DFT results

Task: estimate the PBE0-D3(BJ)/SMD//B3LYP-D4 result for Ge–Si bond cleavage in GeH2(OH)-SiH3 (a cluster model of SiGe) by HF together with H3O⁺ in aqueous solution (3 further explicit waters, etchant at 1 mol/L, its parts already together, direct path with no adduct) (remark: this method missed its lab check).
Answer: G_rel of the TS (Ge–F formation + Ge–Si scission + 3 H transfers, 25 °C, zero at isolated reactants) 165.8 kJ mol⁻¹ and ΔGPC relative to isolated reactants (T = 25 °C) -4.1 kJ mol⁻¹